## clean TiN(100), Mo(C6H6)2 adsorbed on a full inhibitor layer of aniline (bound by aniline → C6H6N* + ½ H2; 4.5 per nm²), A = 1.78 nm² per cell
optB88-vdW//r²SCAN+rVV10 results
remark: not checked against measurements; a structure isn't fully relaxed
molecular adsorption energy (negative if bound): -0.73 eV

## amorphous Ta₂O₅ with 4.7 OH/nm², tetrakis(tert-butoxo)hafnium adsorbed, A = 1.27 nm² per cell
ωB97M-V//r²SCAN+rVV10 results
remark: not checked against measurements; crowded by its periodic images; one patch of a glass that a learned potential made; the slab has a lower form
molecular adsorption energy (negative if bound): -2.58 eV

## β-Si3N4(0001) with 6.0 OH and 6.0 NH per nm², dichlorobis(cyclopentadienyl)hafnium adsorbed, 1.50 nm² cell
rev-vdW-DF2//r²SCAN+rVV10 results
remark: not checked against measurements; the slab has a lower form
molecular adsorption energy (negative if bound): -0.65 eV

## clean ruthenium (0001) surface, (cyclopentadienyl)tris(dimethylamido)hafnium adsorbed on a full inhibitor layer of butylamine (bound by BuNH2 → C4H10N* + ½ H2; 2.5 per nm²), less one molecule per cell,, A = 1.57 nm² per cell
r²SCAN+rVV10 results
remark: not checked against measurements
molecular adsorption energy (negative if bound): -1.98 eV

## amorphous Si2N2O with 1.7 NH2, 3.4 OH and 3.4 NH per nm², SiH4 adsorbed, 1.18 nm² cell
HSE06-D3(BJ)//r²SCAN+rVV10 results
remark: not checked against measurements; one patch of a glass that a learned potential made; the slab has a lower form
molecular adsorption energy (negative if bound): -0.35 eV

## bare WC(0001), ending in W, tetrakis(dimethylamido)hafnium adsorbed, 0.88 nm² cell
RPBE//r²SCAN+rVV10 results
remark: not checked against measurements
molecular adsorption energy (negative if bound): -0.21 eV

## bare W(110), HfCl4 adsorbed on a full inhibitor layer of benzotriazole (bound by benzotriazole → C6H5N3*; 2.0 per nm²), less one molecule per cell,, 1.48 nm² cell
rev-vdW-DF2//r²SCAN+rVV10 results
remark: not checked against measurements
molecular adsorption energy (negative if bound): -2.88 eV

## amorphous HfO₂ with 6.7 OH/nm², WCl5 adsorbed, A = 1.19 nm² per cell
HSE06-D3(BJ)//r²SCAN+rVV10 results
remark: not checked against measurements; includes a rearrangement of the surface; one patch of a glass that a learned potential made
molecular adsorption energy (negative if bound): -3.24 eV

## amorphous SiO₂ with 4.1 OH/nm², tetrakis(dimethylamido)hafnium adsorbed on a full inhibitor layer of butylphosphonic acid (bound by BuPO3H2 + OH* → PC4H10O3* + H2O; 3.4 per nm²), A = 1.45 nm² per cell
ωB97M-V//r²SCAN+rVV10 results
remark: not checked against measurements; one patch of a glass that a learned potential made; the slab has a lower form
molecular adsorption energy (negative if bound): -0.90 eV

## hydroxylated (-111) surface of monoclinic ZrO₂, with 4.5 bridging OH groups per nm², H2 adsorbed on a full inhibitor layer of acetic acid (bound by AcOH + OH* → C2H3O2* + H2O; 4.5 per nm²), A = 1.33 nm² per cell
HSE06-D3(BJ)//r²SCAN+rVV10 results
remark: r2SCAN+rVV10 missed its lab check on layers' densities and losses
molecular adsorption energy (negative if bound): -0.23 eV

## a-MoO₃ surface (4.1 OH nm⁻²) representing the native oxide of molybdenum, MoOF4 adsorbed, A = 1.46 nm² per cell
ωB97M-V//r²SCAN+rVV10 results
remark: not checked against measurements; one patch of a glass that a learned potential made
molecular adsorption energy (negative if bound): -0.92 eV

## bare Mo(110), MoO2Cl2 adsorbed on a full inhibitor layer of (dimethylamino)trimethylsilane (bound by SiMe3(NMe2) → SiC5H14N* + ½ H2; 2.0 per nm²), 1.54 nm² cell
optB88-vdW//r²SCAN+rVV10 results
remark: not checked against measurements
molecular adsorption energy (negative if bound): -1.73 eV

## bare Cu(111), H2O adsorbed on a full inhibitor layer of aniline (bound by aniline → C6H6N* + ½ H2; 5.4 per nm²), 1.48 nm² cell
RPBE//r²SCAN+rVV10 results
remark: r2SCAN+rVV10 missed its lab check on layers' densities and losses; the reference surface relaxed to a lower form
molecular adsorption energy (negative if bound): 0.82 eV

## clean cobalt (0001) surface, 3-hexyne adsorbed, A = 0.84 nm² per cell
r²SCAN+rVV10 results
molecular adsorption energy (negative if bound): -3.16 eV

## bare C54-TiSi2(001), pyridine adsorbed, 1.57 nm² cell
rev-vdW-DF2//r²SCAN+rVV10 results
remark: not checked against measurements; the slab has a lower form
molecular adsorption energy (negative if bound): -1.46 eV

## Si₀.₅Ge₀.₅(100)-(2×1):H (1 H per dimer atom), methylsilane adsorbed, A = 1.22 nm² per cell
r²SCAN+rVV10 results
remark: not checked against measurements; one random arrangement of the alloy
molecular adsorption energy (negative if bound): -0.25 eV

## AlN(0001) with θ(NH₂) = 0.75 and θ(NH₃) = 0.25 per top-layer Al atom, tricarbonyl(2,3-dimethylbutadiene)ruthenium adsorbed, A = 1.00 nm² per cell
HSE06-D3(BJ)//r²SCAN+rVV10 results
remark: not checked against measurements; the polar slab has an unscreened field
molecular adsorption energy (negative if bound): -0.68 eV

## amorphous Al₂O₃ with 7.2 OH/nm², tricarbonyl(trimethylenemethane)ruthenium adsorbed on a full inhibitor layer of butylphosphonic acid (bound by BuPO3H2 + OH* → PC4H10O3* + H2O; 5.4 per nm²), less one molecule per cell,, A = 1.11 nm² per cell
optB88-vdW//r²SCAN+rVV10 results
remark: not checked against measurements; one patch of a glass that a learned potential made; the reference layer relaxed to a lower form; the slab has a lower form
molecular adsorption energy (negative if bound): -0.81 eV

## Si(100)-(2×1):H with one H per dimer atom, MoCl5 adsorbed on a full inhibitor layer of butylphosphonic acid (bound by BuPO3H2 + H* → PC4H10O3* + H2; 5.1 per nm²), less one molecule per cell,, A = 1.18 nm² per cell
rev-vdW-DF2//r²SCAN+rVV10 results
remark: not checked against measurements
molecular adsorption energy (negative if bound): -0.64 eV

## a-WO₃ with 4.1 OH/nm² (W native oxide model), H2 adsorbed, A = 1.46 nm² per cell
r²SCAN+rVV10 results
remark: not checked against measurements; one patch of a glass that a learned potential made
molecular adsorption energy (negative if bound): -0.10 eV